Simulation summary

Within r2SCAN+rVV10//rev-vdW-DF2, the decomposition of NbCl5* to NbCl4* + Cl* over silicon-terminated NbSi2(10-12) with preadsorbed iodine (5.2 atoms/nm²) (surface cell area 1.53 nm²) (remark: the same calculation in rev-vdW-DF2 missed its lab check on clean surfaces' barriers; any barrier to entering the layer is left out; only an estimate, as no saddle converged) is found to have an E_TS − E(gas-phase reactant) of -0.62 eV.
the surface reaction SiH3N(CH3)2* → SiH2N(CH3)2* + H* on silicon-terminated NiSi2(111) precovered with 1.7 PF3/nm² (surface cell area 1.15 nm²) was studied in rev-vdW-DF2 (remark: this method missed its lab check on clean surfaces' barriers; the barrier may be too high, as the path starts above the reactants' lowest state; the saddle has no imaginary mode on a rigid slab; any barrier to entering the layer is left out), where its E_TS − E(gas-phase reactant) equals -0.79 eV.
Within rev-vdW-DF2, the reaction Ir(EtCp)(chd)* → Ir(EtCp)* + chd* on Ir(111) precovered with 5.0 O per nm² (1.61 nm² cell, chd: 1,3-cyclohexadiene) (remark: this method missed its lab check on clean surfaces' barriers; the path may rise further; any barrier to entering the layer is left out; only an estimate, as no saddle converged) is found to have an E_TS − E(gas-phase reactant) of -1.24 eV.
the reaction SiHCl3* → SiHCl2* + Cl* on Si-terminated MnP-type RhSi(011) (axes b < a < c) precovered with 7.6 Cl per nm² (surface cell area 1.58 nm²) was studied in RPBE//rev-vdW-DF2 (remark: the layer rearranges into a higher form than its reference, and a lower one may exist), where its E_TS − E(gas-phase reactant) equals 3.58 eV.
the surface reaction Si2Cl6* → SiCl2SiCl3* + Cl* on silicon-terminated CoSi2(111) precovered with 1.8 PF3/nm² (surface cell area 1.12 nm²) was studied in RPBE//rev-vdW-DF2, where its E_TS − E(gas-phase reactant) equals 1.78 eV and its TS energy shift, covered minus clean surface, gas-referenced equals 0.07 eV.
Within RPBE//rev-vdW-DF2, the reaction SiH(CH3)3* → SiH(CH3)2* + CH3* on Mo(110) precovered with 5.3 Br per nm² (1.12 nm² cell) (remark: the layer rearranges into a higher form than its reference, and a lower one may exist; any barrier to entering the layer is left out; only an estimate, as no saddle converged) is found to have an E_TS − E(gas-phase reactant) of 1.98 eV.
Within rev-vdW-DF2, the step HCl* → Cl* + H* on the Si-terminated IrSi(011) surface, axes b < a < c, with a F precoverage of 12.7 nm⁻² (surface cell area 1.57 nm²) (remark: this method missed its lab check on clean surfaces' barriers; the layer has a lower arrangement that the search missed; the surface itself rearranges; counts from the reactant's rearranged layer; the search may have missed a lower arrangement of the layer; may include a further rebuilding of the surface; the layer is metastable; any barrier to entering the layer is left out; only an estimate, as no saddle converged; the top lies below the separated reactants or products) is found to have an E_TS − E(gas-phase reactant) of -0.18 eV.
the reaction N2H4* → NH2NH* + H* on Rh(111) precovered with 11.9 F per nm² (1.01 nm² cell) was studied in rev-vdW-DF2 (remark: this method missed its lab check on clean surfaces' barriers; a lower path, on which other bonds change too, may exist; any barrier to entering the layer is left out), where its E_TS − E(gas-phase reactant) equals -0.85 eV.
Within r2SCAN+rVV10//rev-vdW-DF2, HCHO* → CH2* + O* on Ru(0001) precovered with 5.9 C2H5/nm² (surface cell area 1.02 nm²) (remark: the same calculation in rev-vdW-DF2 missed its lab check on clean surfaces' barriers; any barrier to entering the layer is left out) is found to have an E_TS − E(gas-phase reactant) of 0.01 eV.
the elementary step SiHCl3* → SiCl3* + H* on the Si termination of tetragonal WSi2(112) at 6.4 nm⁻² Br precoverage (surface cell area 1.24 nm²) was studied in RPBE//rev-vdW-DF2 (remark: the layer has a lower arrangement that the search missed; the barrier may be too high, as the path starts above the reactants' lowest state; the surface itself rearranges; the layer rearranges into a higher form than its reference, and a lower one may exist), where its E_TS − E(gas-phase reactant) equals 2.85 eV and its TS energy shift, covered minus clean surface, gas-referenced equals 1.99 eV.
the reaction MoF6* → MoF5* + F* on Si-terminated Mo3Si(110) precovered with 5.9 CH3 per nm² (1.35 nm² cell) was studied in RPBE//rev-vdW-DF2 (remark: the layer rearranges into a higher form than its reference, and a lower one may exist; any barrier to entering the layer is left out; DFT didn't follow the whole path), where its E_TS − E(gas-phase reactant) equals 1.21 eV.
the decomposition of TaF5* to TaF4* + F* over silicon-terminated TaSi2(10-12) with preadsorbed tantalum (17.7 atoms/nm²) (surface cell area 1.53 nm²) was studied in r2SCAN+rVV10//rev-vdW-DF2 (remark: the same calculation in rev-vdW-DF2 missed its lab check on clean surfaces' barriers; the layer has a lower arrangement that the search missed; the surface itself rearranges; a lower path, on which other bonds change too, may exist), where its E_TS − E(gas-phase reactant) equals -4.99 eV and its TS energy shift, covered minus clean surface, gas-referenced equals -4.49 eV.
the reaction Ni(dmap)2* → Ni(CH3N(CH3)CH2C(CH3)O)(dmap)* + H* on Al/Ni-terminated NiAl(110) precovered with 2.4 CH3 per nm² (1.64 nm² cell, dmap: 1-dimethylamino-2-propoxide) was studied in RPBE//rev-vdW-DF2 (remark: any barrier to entering the layer is left out), where its E_TS − E(gas-phase reactant) equals 1.80 eV.
the reaction Ru(chd)(CO)3* → Ru(CO)3* + chd* on Al-terminated RuAl(100) precovered with 1.9 CH3CH(CH2)CH3 per nm² (1.61 nm² cell, chd: 1,3-cyclohexadiene) was studied in rev-vdW-DF2 (remark: this method missed its lab check on clean surfaces' barriers; a lower path may have been missed; any barrier to entering the layer is left out; DFT didn't follow the whole path), where its E_TS − E(gas-phase reactant) equals -0.82 eV.
Within optB88-vdW//rev-vdW-DF2, the dissociation of adsorbed Co(CO)3(NO) into adsorbed Co(CO)2(NO) and CO on mixed Co/Si-terminated CoSi(100) precovered with 20.5 cobalt atoms per nm² (surface cell area 1.17 nm²) (remark: the same calculation in rev-vdW-DF2 missed its lab check on clean surfaces' barriers) is found to have an E_TS − E(gas-phase reactant) of -3.54 eV.
Within r2SCAN+rVV10//rev-vdW-DF2, the reaction NiCp(NO)* → Ni(cyclo[CCHCHCHCH])(NO)* + H* on Ni/Si-terminated NiSi(111) precovered with 5.2 Cl per nm² (surface cell area 1.16 nm²) (remark: the same calculation in rev-vdW-DF2 missed its lab check on clean surfaces' barriers; the barrier may be too high, as the path starts above the reactants' lowest state; the layer rearranges into a higher form than its reference, and a lower one may exist; the search may have missed a lower arrangement of the layer) is found to have an E_TS − E(gas-phase reactant) of 0.36 eV and a TS energy shift, covered minus clean surface, gas-referenced of 1.94 eV.